{"formula": "trigonal TlScGeBr6", "sg": "P312, #149", "case": "(11-20) face, 14.0 Å film", "xc": "HISS+SOC", "remark": "doubtful: it includes the strain energy of another functional's geometry", "surface formation energy [J/m²]": 0.1}
{"formula": "tetragonal TiZrSi", "sg": "P4/nmm, #129", "case": "(100) face, 7.5 Å film", "xc": "PET-OMAD-S (machine-learned potential)", "surface formation energy [J/m²]": 2.2}
{"formula": "trigonal Sc2C (discandium carbide)", "sg": "P-3m1, #164", "case": "(11-20) face, 8.2 Å film", "xc": "GGA-PBEsol", "surface formation energy [J/m²]": 1.7}
{"formula": "orthorhombic Al5Zn2Ba", "sg": "Immm, #71", "case": "(100) face, 8.5 Å film", "xc": "GAM", "remark": "doubtful: it includes the strain energy of another functional's geometry", "surface formation energy [J/m²]": 0.9}
{"formula": "tetragonal W2La3N6", "sg": "I4/mmm, #139", "case": "(101) face, 11.7 Å film", "xc": "PET-OMAD-S (machine-learned potential)", "surface formation energy [J/m²]": 1.0}
{"formula": "monoclinic SnBa2Te3", "sg": "C2/c, #15", "case": "(001) face, 4.5 Å film", "xc": "GGA-PBEsol", "surface formation energy [J/m²]": 0.4}
{"formula": "Co2NiAl5", "sg": "I4mm", "case": "(100) surface, 9.9 Å film", "xc": "r²SCAN+rVV10", "surface formation energy [J/m²]": 1.8}
{"formula": "monoclinic Bi3SbTe6", "sg": "P2_1/m, #11", "case": "(010) face, 8.6 Å film", "xc": "DFT-LDA", "remark": "doubtful: it includes the strain energy of another functional's geometry", "surface formation energy [J/m²]": 0.3}